Calculated properties

SixTc1−xC (x = 0.867) (F-43m), chemically disordered alloy by r2SCAN → volume 10.7 Å³/atom
BiLaO2Te (I4/mmm), chemically disordered alloy by r2SCAN → volume 21.4 Å³/atom
CoRh2Se4 (C2/m) by r2SCAN → volume 18.6 Å³/atom
Co2Fe0.25Hf0.75Al (Fm-3m), random alloy by r2SCAN → volume 13.0 Å³/atom